Calculated properties

* In-Ga-Zn oxide (amorphous, 4:2:3 metal atomic ratio), Ga atom (bonded to 5 O at 1.83 to 2.08 Å), defect-free, melt-quenched sample 6: LAK on r2SCAN geometries (remark: such values missed their lab check; a learned potential made the glass) ⁷¹Ga C_Q -13.5 MHz
* pristine Ru(0001), C atom (bonded to 3 H and N) of intact adsorbed MeNH2, adsorbed at a surface density of 0.99 × 10¹⁴ per cm²: RPBE ΔSCF on r2SCAN+rVV10 geometries (remark: not checked against measurements) core-level C 1s binding-energy shift (relative to C bonded to 3 H and N in gaseous MeNH2, after adding the adsorbate-free surface's work function) -1.03 eV